With r2SCAN+rVV10, we obtain for BeYI (space group P-3m1, no. 164) an atomic volume of 26.2 A^3/atom.

Calculations on Cu2RbCsSe2 (space group Amm2, no. 38) with r2SCAN+rVV10 yield an atomic volume of 33.8 A^3/atom.